Q: What does r2SCAN give for GaIrNi3 (space group P2_1/c)?
A: The net magnetization is 0.4 μB per atom.